{"formula": "Ag2CaI4", "sg": "C2/m", "xc": "r²SCAN", "mean first-shell distance at the I site [angstrom]": 3.089}
{"formula": "CI4", "sg": "C2/c, monoclinic", "xc": "r2SCAN+D3(BJ)", "mean first-shell distance at the I site [angstrom]": 2.179}
{"formula": "C18H10I2N2O4", "sg": "P21/c", "xc": "rVV10", "mean first-shell distance at the I site [angstrom]": 2.120}